monoclinic (P21/c) HfO2 with La on 6.25% of the cation sites, compensating vacancies on 1.56% of the O sites and uncompensated vacancies on 1.56% of the O sites, stress-free, one quasi-random Hf30La2O62 cell; HSE06 on r²SCAN+rVV10 geometries (remark: not checked against measurements); ΔE relative to the polar Pca2_1 phase: -40.8 meV per formula unit
amorphous In-Ga-Zn-O (In:Ga:Zn = 4:1:1), In atom (with a share of the trapped electrons; neighbours O at 2.05, 2.09, 2.41 and 2.50 Å; nearest metal In at 2.86 Å; 4.44 Å from the defect) at interstitial H (charge -1; as a hydroxyl; nearest metals Zn at 2.4 Å, In at 2.6 Å, In at 2.7 Å, In at 3.0 Å and In at 3.3 Å); HSE06 on r²SCAN geometries (remark: such values missed their lab check, which had only other elements; a learned potential made the glass; metals trap two of the electrons, and in HSE06 such forms are almost never as stable as charge +1; includes a lasting rearrangement of the glass; the sign means little, as η is near 1); ¹¹⁵In nuclear quadrupole coupling constant (C_Q): -410 MHz; electric-field-gradient (EFG) asymmetry η: 0.99